eta-Cu2In (space group P63/mmc) | DFT-r2SCAN | average partial charge on copper by Bader partitioning: -0.15 e | average partial charge on indium by Bader partitioning: 0.31 e
MoO2ICl (space group Cc) | r2SCAN+rVV10 | 4d orbital population per Mo atom (occupied states): 3.7 | band center ε_4d − E_VBM of occupied Mo states: -4.85 eV | 2p orbital population per O atom (occupied states): 4.6 | band center ε_2p − E_VBM of occupied O states: -4.37 eV | 5p orbital population per I atom (occupied states): 5.0 | band center ε_5p − E_VBM of occupied I states: -1.46 eV
SnLaCa2N (space group P4/mmm) | DFT-r2SCAN | DOS at E_F with SOC: 0.02 per eV per atom
Ni2RuGa3 (space group P4/mmm) | DFT-r2SCAN | 4p orbital population per Ga atom (occupied states): 2.3 | centroid of the occupied Ga 4p PDOS (E_F = 0): -4.64 eV